Computed values

[r²SCAN] CaF2 (Fm-3m), Zr substituting for Ca, 1 in 8: a = 5.439 angstrom, mean distance between the dopant and its 8 nearest neighbours = 2.357 angstrom, lattice volume change on a per-atom basis = -0.040 %
[r²SCAN] Hf3Ta4C7 (P-1), Sc substituting for Hf (site 2 of 2), 1 in 6: a = 3.199 angstrom, unit cell dimension b = 5.558 angstrom, unit cell dimension c = 9.596 angstrom, mean distance between the dopant and its 6 nearest neighbours = 2.309 angstrom, lattice volume change on a per-atom basis = -0.114 %